Computed values

crystal & symmetry & system & functional & remark & result \\
\hline
tetragonal LuCoIrGe₂ & I4̄m2, tetragonal & +0.75% (001) biaxial strain & r²SCAN+SOC & - & DOS near E$_F$ (about ±0.2 eV) 0.378 states/eV per atom; strain energy E$_s$ 1.562 meV per atom; mean in-plane stress σ$_∥$ (positive = tensile) 1.969 GPa \\
CdIrZn2 & I-4m2 & - & r²SCAN-L & - & DOS near E$_F$ (about ±0.2 eV) 0.353 states/eV per atom; average v$_F$ 6.542 10⁵ m/s \\
Rh$_3$RuMo$_2$Si$_2$ & No. 107 & -2.4% strain along [110], no Poisson relaxation & LAK & - & DOS near E$_F$ (about ±0.2 eV) 0.418 states/eV per atom \\
RuTi$_2$ZrN$_4$ & No. 160 & - & r2SCAN & - & DOS near E$_F$ (about ±0.2 eV) 0.244 states/eV per atom \\
In3Al2N3As2 & R3m & at 1.5 GPa & HSE06 & - & DOS near E$_F$ (about ±0.2 eV) 0.056 states/eV per atom \\
RhCrHf$_2$ & No. 123 & - & PBEsol & - & DOS near E$_F$ (about ±0.2 eV) 0.755 states/eV per atom; average v$_F$ 3.150 10⁵ m/s; degree of spin polarisation around E$_F$ -39.68 %; Voigt–Reuss–Hill shear modulus 72.11 GPa; aggregate Young's modulus Y (VRH) 189.9 GPa; elastic stiffness constant C$_{11}$ 254.3 GPa \\
YZn5 & P6/mmm & - & vdW-DF-cx & - & DOS near E$_F$ (about ±0.2 eV) 0.325 states/eV per atom \\
Zn2Si & Fm-3m & +2% biaxial strain in the (001) plane & HSE06 & - & DOS near E$_F$ (about ±0.2 eV) 0.168 states/eV per atom; average v$_F$ 10.27 10⁵ m/s; strain energy E$_s$ 4.657 meV per atom; mean in-plane stress σ$_∥$ (positive = tensile) 1.769 GPa \\
ordered Hf$_{0.5}$Zr$_{0.5}$Au & No. 99 & - & TASK & - & DOS near E$_F$ (about ±0.2 eV) 0.442 states/eV per atom; average v$_F$ 5.181 10⁵ m/s \\
SnAg$_2$STe$_2$ & No. 156 & - & MVS & - & DOS near E$_F$ (about ±0.2 eV) 0.537 states/eV per atom \\
Cu5In & C2/m & -3% biaxial strain in the (001) plane & PBEsol & - & DOS near E$_F$ (about ±0.2 eV) 0.308 states/eV per atom; mean in-plane stress σ$_∥$ (positive = tensile) -8.956 GPa \\
Al$_4$MgSr & No. 191 & - & HISS & - & DOS near E$_F$ (about ±0.2 eV) 0.377 states/eV per atom \\
ordered MnS$_{0.25}$Te$_{0.75}$ & No. 160 & cell parameters taken from Zn$_4$STe$_3$ & GAM & - & DOS near E$_F$ (about ±0.2 eV) 0.319 states/eV per atom; degree of spin polarisation around E$_F$ -69.92 %; largest local magnetic moment (spin contribution) 4.464 μ_B \\
MgTiZnGa & Pmmm & - & HISS & - & DOS near E$_F$ (about ±0.2 eV) 0.288 states/eV per atom; average v$_F$ 6.245 10⁵ m/s \\
ScY$_2$MgAs & No. 123 & - & LDA & - & DOS near E$_F$ (about ±0.2 eV) 1.223 states/eV per atom \\
lanthanum digermanide & No. 141 & cell parameters taken from LaSi$_2$ & LDA & - & DOS near E$_F$ (about ±0.2 eV) 0.415 states/eV per atom \\
Cu$_2$MgPd$_3$ & No. 164 & - & HSEsol+SOC & - & DOS near E$_F$ (about ±0.2 eV) 0.273 states/eV per atom \\
Hf2CN & P63/mmc & - & HSE06 & - & DOS near E$_F$ (about ±0.2 eV) 0.279 states/eV per atom \\
Ga$_2$Cu$_2$TiMg & No. 164 & - & WC+SOC & - & DOS near E$_F$ (about ±0.2 eV) 0.337 states/eV per atom \\
Sr2AlO4 & I4/mmm & - & AM05 & doubtful: the average over energy may be far from the value at the Fermi level itself, and can even change the other way & DOS near E$_F$ (about ±0.2 eV) 1.047 states/eV per atom \\
dimanganese nitride & No. 194 & under biaxial strain of +2.4% in the (0001) plane & LDA & - & DOS near E$_F$ (about ±0.2 eV) 0.790 states/eV per atom \\
NbMo3 & Fm-3m & - & rMS-RPBEl & - & DOS near E$_F$ (about ±0.2 eV) 0.526 states/eV per atom; average v$_F$ 6.914 10⁵ m/s \\
LaYPt2 & Amm2 & - & LDA & - & DOS near E$_F$ (about ±0.2 eV) 0.643 states/eV per atom; average v$_F$ 4.935 10⁵ m/s \\
Ru$_2$TiWC$_4$ & No. 25 & - & MS2 & - & DOS near E$_F$ (about ±0.2 eV) 0.255 states/eV per atom \\